When a neutral B vacancy (site 3 of 3) in rhombohedral Al2 B3 N5 (R3m) (simulation box of 40 atoms) is calculated with rSCAN, the max. atomic spin moment m_s is 0.597 μB.
We ran DFT-PBE on D019 WCo3 (P63/mmc) and found that its max. atomic spin moment m_s is 0.377 μB.